compound & space group & theory & result \\
\hline
CsTlAg$_{2}$F$_{6}$ & R3, no. 146 & DFT-r2SCAN & number of electrons in occupied 4d states per Ag atom 9.9; occupied Ag 4d band centre relative to the VBM -0.95 eV; number of electrons in occupied 2p states per F atom 5.7; occupied F 2p band centre relative to the VBM -3.62 eV \\
CsAuI$_{2}$Br & I4/mmm, no. 139 & r²SCAN+rVV10 & E$_{form}$ -0.89 eV atom⁻¹ \\
Na$_{2}$PdF$_{6}$ & P321, no. 150 & DFT-r2SCAN & effective hole mass parallel to the ab plane 32 m_0; m*$_{h}$,∥c 6.0 m_0 \\
BaCd$_{2}$Si$_{3}$O$_{9}$ & P-1, no. 2 & DFT-r2SCAN & number of electrons in occupied 2p states per O atom 5.2; occupied O 2p band centre relative to the VBM -2.59 eV \\
PtF5 & C2/c & r²SCAN+rVV10 & E$_{form}$ -1.32 eV atom⁻¹ \\
ScPd$_{2}$Si$_{2}$ & Cmc2$_{1}$, no. 36 & DFT-r2SCAN & ε″ (interband, 0.5 eV) 50; ε″ (interband, 0.75 eV) 39; ε″ (interband, 1 eV) 31; ε″ (interband, 1.25 eV) 24; ε″ (interband, 1.5 eV) 21; ε″ (interband, 2 eV) 16 \\
MnPt$_{12}$Sn$_{3}$ & P4/mmm, no. 123 & DFT-r2SCAN & maximum ρλ over the transport axes 54.8 ×10⁻¹⁶ Ω m²; spin polarization of the current 22 % \\
SrLa3Cu2O8 & Amm2 & DFT-HSE06 & theoretical min. direct gap 0.85 eV \\
Tl$_{2}$TeOF$_{4}$ & Cmcm, no. 63 & r²SCAN+rVV10 & number of electrons in occupied 5p states per Te atom 1.7; occupied Te 5p band centre relative to the VBM -4.34 eV; number of electrons in occupied 2p states per O atom 4.9; occupied O 2p band centre relative to the VBM -1.49 eV; number of electrons in occupied 2p states per F atom 5.6; occupied F 2p band centre relative to the VBM -3.60 eV \\
La2Rh6P & Fm-3m & DFT-r2SCAN & ε″ (interband, 3 eV) 17; ε″ (interband, 5 eV) 12 \\
Y$_{3}$Ni$_{2}$Zn$_{9}$ & Immm, no. 71 & DFT-r2SCAN & ε″ (interband, 3 eV) 8.5; ε″ (interband, 5 eV) 7.1 \\
Sc$_{3}$Zr$_{3}$TaN$_{8}$ & R-3m, no. 166 & DFT-r2SCAN & shear modulus 159 GPa; E-modulus 382 GPa; Poisson's ratio 0.20; theoretical density 6.35 g/cm³; B 215 GPa; universal anisotropy index (5G_V/G$_{R}$ + K$_{V}$/K$_{R}$ − 6) 0.02 \\
trigonal Ag2 Cl9 Rb3 Rh1 & P$\bar{3}$m1 & r²SCAN+rVV10 & average Bader charge of Rb 0.88 e; average Bader charge of Ag 0.78 e; average Bader charge of Rh 0.98 e; average Bader charge of Cl -0.58 e \\
CuAuGa$_{2}$Te$_{4}$ & I-4, no. 82 & r²SCAN+rVV10 & effective hole mass parallel to the ab plane 0.45 m_0; m*$_{h}$,∥c 0.42 m_0 \\
Lu$_{5}$Y$_{11}$O$_{24}$ & P1, no. 1 & DFT-r2SCAN & number of electrons in occupied 2p states per O atom 4.9; occupied O 2p band centre relative to the VBM -1.65 eV \\
NiCoTe4 & P2/m & r²SCAN+rVV10 & number of electrons in occupied 5p states per Te atom 4.2; DOS-weighted average of E − E$_{F}$ over occupied Te 5p states -3.49 eV \\